Computed values

| compound | space group | method | calculated electronic band gap [eV] | expt. |
|---|---|---|---|---|
| SnSe2 | Fd-3m | HSE06 | 1.03 | SnSe2 (P-3m1): band gap = 1.03 eV (n-type) |
| MgHgAu4O8 | P2/c | HSE06 | 2.58 | - |
| FeGe7Mn8N16 | P-4 | r2SCAN | 0.00 | - |
| Al9Bi2CaSb7Te | R3m | HSE06 | 0.79 | - |
| Li2Lu4Na4O9 | P21/m | HSE06 | 4.63 | - |
| CsS3YZn | Cmcm | HSE06 | 3.64 | - |
| OsSiTe | P21/c | DD-RSH-CAM with spin-orbit coupling | 1.01 | - |
| silica | C2/m | HSE06 | 7.63 | SiO2 (amorphous, fused silica): band gap = 9.0 eV (298 K) |